According to HISS, Ni₂SnPbO₆ in R3 (remark: doubtful: the cell and its end members may not have kept one structure) has an E_mix (ref. NiSnO₃ and NiPbO₃, both R3̄) of -122.9 meV per atom.

According to HSE06, Nb₄AgPd in Cmmm has a density of states N(E) averaged over approximately EF ± 0.4 eV of 0.525 states/eV per atom, a maximum zone-centre vibrational frequency of the computational cell of 252.9 1/cm and an E_mix (ref. Nb₂Pd and Nb₂Ag, both Fmmm) of -1.975 meV per atom.